Computed values

optPBE-vdW predicts that a (101)-oriented tetragonal MoPt5Cu4 surface [P4/mmm, #123] (thickness t = 8.2 Å) has a calculated band gap of 0.00 eV.
PBEsol+DMFT gives monoclinic nickel(II) bromide [P21/c, #14] a max. long-lived d moment (PM state) of 1.831 μ_B and a maximum short-time (τ = 0) d-shell moment of 1.877 μ_B.
DFT (LDA) predicts that monoclinic NiAuSn6 [C2/m, #12] has a cell volume per atom of 25.0 Å³ per atom.
evGW0@r2SCAN gives IrPTe [Pca21] a calculated smallest direct gap of 1.937 eV.
DFT-HSE06 predicts that the Pb_In defect in trigonal La3RhIn3Si2 [P31m, #157] (on 1 of 9 sublattice sites) (remark: doubtful: it includes the strain energy of another functional's geometry) has an energy of substitution of 0.64 eV.
optB86b-vdW gives a (100)-oriented monoclinic Pb3SSeTe surface [C2/m, #12] (thickness t = 13.0 Å) an ionization potential of 4.57 eV.
HISS gives a (11-20)-oriented trigonal CsSrBiBr6 surface [P312, #149] (thickness t = 15.3 Å) an electron affinity χ of 3.47 eV.
DFT-r2SCAN predicts that a (110)-oriented cubic FeCoAl2 surface [Fm-3m, #225] (thickness t = 6.0 Å) (remark: doubtful: it includes the strain energy of another functional's geometry) has a surface energy σ of 2.20 J m-2.
HISS predicts that a (11-20)-oriented trigonal RbKCd2As2 surface [P-3m1, #164] (thickness t = 9.0 Å) has an ionization potential of 4.28 eV.
DFT-HSE06 predicts that the Zn_Ga defect (next to 1 N) in trigonal Ga3AlNP3 [P3m1, #156] (on 1 of 12 sublattice sites) (remark: doubtful) has a net μ_spin per cell of 0.000 μ_B and a largest atomic spin magnetic moment of 0.000 μ_B.
PET-OMat-S+D3(BJ) (machine-learned potential) predicts that the neutral Se_i defect in monoclinic Hf2SnS4Se2 [Cm, #8] (27-atom simulation cell, with respect to the elemental phases) has a ΔEf of 1.37 eV.
vdW-DF-C09 gives a 2D sheet of monoclinic PtNb2Te6 [C2/m, #12] (layer count 1) a work function φ of 4.75 eV.